Simulation summary

A surface Hf atom (bonded to 4 O, and to O of the adsorbate; 0.8 Å below the adsorbate-free surface's top heavy atom) beside intact adsorbed MoO2Cl2 on clean m-HfO2(001) (coverage 0.95 × 10¹⁴ cm⁻²) was studied in r2SCAN on r2SCAN+rVV10 geometries (remark: the surface is metastable, as it has a lower form; partly dissociated, with a bond stretched by over 18%; at best metastable, as a reacted form is lower; a bond of the surface opens), where its Bader charge of Hf (ground state) equals 2.57 e and its Bader charge of Hf (with the core hole, counting its charge) equals 2.72 e.